Compound & Symmetry & Functional & Remark & E − E_1T [meV atom⁻¹] \\
\hline
hexagonal hafnium diselenide & P6$_3$/mmc & PBE+SOC & doubtful: it includes the strain energy of another functional's geometry & 170.5 \\